Compound	Space group	Case	Theory	Result
molybdenum manganese tin carbide (Mo3MnSn2C2)	P3m1	-	HLE17	density of states within about 0.4 eV of the Fermi energy 0.723 states/eV per atom; spin polarisation in the vicinity of the Fermi level 5.78 %; largest local magnetic moment (spin contribution) 3.199 μ_B
MgNiPdSi2Sr	P2/m	(1+1) SL	LAK	density of states within about 0.4 eV of the Fermi energy 0.413 states/eV per atom